Computed values

1. GaSb0.875As0.125/Ga0.9375In0.0625Sb heterojunction, (001) orientation, at the in-plane lattice constant of Ga0.9375In0.0625Sb: HSE06 + spin-orbit coupling conduction band step from GaSb0.875As0.125 to Ga0.9375In0.0625Sb 0.0949 eV, valence band step from Ga0.9375In0.0625Sb to GaSb0.875As0.125 0.00332 eV, computed energy gap of GaSb0.875As0.125 0.380 eV, computed energy gap of Ga0.9375In0.0625Sb 0.478 eV